First-principles data

compound, space group, case, method, remark, result
Co, Fm-3m, "free-standing 1 nm thick (111) film, 5 atomic layers", r2SCAN on rescaled PBEsol geometries, a lower magnetic state may have been missed, maximum atomic magnetic moment 1.91 μ_B; algebraically smallest magnetic moment on any atom (largest moment defined as positive) 1.86 μ_B; sum of local magnetic moments per 5-atom cell 9.44 μ_B
cubic Rh, Fm-3m, "free-standing (110) slab, 1.21 nm thick,, 9 atomic layers, with 9.8 O atoms/nm² adsorbed in an ordered layer on the top face", RPBE on rescaled r2SCAN geometries, functionals differ widely on its moments, maximum atomic magnetic moment 0.00 μ_B